{"compound": "(100) Ti4CN surface", "space_group": "I-4m2, No. 119", "system": "6.2 Å film", "method": "PET-OMAD-S (machine-learned potential)", "γ_surf [J/m²]": 1.95}
{"compound": "(001) orthorhombic PtSi surface", "system": "8.9 Å film", "method": "RPBE", "remark": "doubtful: it includes the strain energy of another functional's geometry", "γ_surf [J/m²]": 1.27}
{"compound": "Nb2CN", "space_group": "P3m1", "system": "(11-20) surface, 6.5 Å film", "method": "PET-OMat-S (machine-learned potential)", "γ_surf [J/m²]": 1.43}
{"compound": "(001) Au4Ag surface", "space_group": "C2/m, No. 12", "system": "6.1 Å film", "method": "EAM (force field)", "γ_surf [J/m²]": 1.30}
{"compound": "(11-20) NiAs-type AlAs surface", "space_group": "P63/mmc, No. 194", "system": "9.4 Å film", "method": "PBE+D3(BJ)", "remark": "doubtful: it includes the strain energy of another functional's geometry", "γ_surf [J/m²]": 1.10}
{"compound": "GdYSb2", "space_group": "R-3m", "system": "(11-20) surface, 4.4 Å film", "method": "r2SCAN+D3(BJ)", "remark": "doubtful: it includes the strain energy of another functional's geometry", "γ_surf [J/m²]": 1.09}
{"compound": "GeSiO4", "space_group": "Cmmm", "system": "(010) surface, 6.2 Å film", "method": "PBE+D3", "remark": "doubtful: it includes the strain energy of another functional's geometry", "γ_surf [J/m²]": 0.98}
{"compound": "(0001) hexagonal Ti3Sn surface", "system": "4.7 Å film", "method": "DFT-LDA", "remark": "doubtful: it includes the strain energy of another functional's geometry", "γ_surf [J/m²]": 1.78}
{"compound": "(11-20) NaNbSe2 surface", "space_group": "P63/mmc, No. 194", "system": "7.0 Å film", "method": "GGA-PBEsol", "γ_surf [J/m²]": 1.09}
{"compound": "(0001) alpha-quartz SiO2 surface", "system": "16.4 Å film", "expt.": "SiO2 (quartz, P3121): mean surface energy = 0.78 J/m² (powder)", "method": "GGA-PBEsol", "γ_surf [J/m²]": 2.38}
{"compound": "NiIrGe", "space_group": "P4/nmm", "system": "(001) surface, 6.1 Å film", "method": "GGA-PBE", "remark": "doubtful: it includes the strain energy of another functional's geometry", "γ_surf [J/m²]": 1.40}
{"compound": "(11-20) Pb2STe surface", "space_group": "P3m1, No. 156", "system": "4.3 Å film", "method": "GGA-PBE", "remark": "doubtful: it includes the strain energy of another functional's geometry", "γ_surf [J/m²]": 0.17}
{"compound": "(010) Zn2SnO4 surface", "space_group": "Pbam, No. 55", "system": "9.7 Å film", "method": "r²SCAN", "γ_surf [J/m²]": 0.62}
{"compound": "Rh3Co2Al5", "space_group": "C2/m", "system": "(100) surface, 12.0 Å film", "method": "GGA-PBE", "γ_surf [J/m²]": 2.21}
{"compound": "Heusler TiCo2Sn", "space_group": "Fm-3m", "system": "(110) surface, 8.5 Å film", "method": "GGA-PBE", "remark": "doubtful: it includes the strain energy of another functional's geometry", "γ_surf [J/m²]": 1.68}
{"compound": "(001) Cu2Ni3Sn2 surface", "space_group": "C2/m, No. 12", "system": "9.7 Å film", "method": "DFT-LDA", "remark": "doubtful: it includes the strain energy of another functional's geometry", "γ_surf [J/m²]": 1.62}
{"compound": "(010) CaSb2 surface", "space_group": "P21/m, No. 11", "system": "6.4 Å film", "method": "WC", "remark": "doubtful", "γ_surf [J/m²]": 0.80}
{"compound": "(11-20) AlBAsSb surface", "space_group": "R3m, No. 160", "system": "5.8 Å film", "method": "revPBE", "remark": "doubtful: it includes the strain energy of another functional's geometry", "γ_surf [J/m²]": 0.69}
{"compound": "NbMnP", "space_group": "Pnma", "system": "(010) surface, 7.1 Å film", "method": "GGA-PBEsol", "γ_surf [J/m²]": 2.90}
{"compound": "wurtzite InSb", "space_group": "P63mc", "system": "(11-20) surface, 11.7 Å film", "method": "GGA-PBE", "γ_surf [J/m²]": 0.31}
{"compound": "(100) Ru3Co4 surface", "space_group": "C2/m, No. 12", "system": "4.1 Å film", "method": "PET-OMat-S (machine-learned potential)", "γ_surf [J/m²]": 2.43}
{"compound": "(100) CoCuAl2 surface", "space_group": "Pmn21, No. 31", "system": "8.2 Å film", "method": "GGA-PBE", "remark": "doubtful: it includes the strain energy of another functional's geometry", "γ_surf [J/m²]": 1.20}
{"compound": "AgCu2Sn", "space_group": "Pmmn", "system": "(100) surface, 6.6 Å film", "method": "GGA-PBEsol", "γ_surf [J/m²]": 0.97}
{"compound": "(10-10) HfNbAlC surface", "space_group": "P-3m1, No. 164", "system": "13.9 Å film", "method": "PET-OMAD-S (machine-learned potential)", "γ_surf [J/m²]": 2.57}